Computed values

La2Ti2O7 (Cmc21), +2% biaxial strain in the (001) plane by r²SCAN → lattice constant a 3.992 Å, cell parameter along the b axis 26.11 Å, lattice parameter c 5.468 Å, mass density 5.659 g cm⁻³, mean NN distance 1.993 Å, shortest Ti–neighbor distance in the first coordination shell 1.798 Å [measured: unstrained La2Ti2O7 (P21): density 5.6 g/cm³]
ordered MoS$_{0.25}$Se$_{1.75}$ (P3m1) by PBE+D3(BJ) → lattice constant a 3.261 Å, lattice parameter c 25.29 Å, mass density 6.906 g cm⁻³, mean NN distance 2.507 Å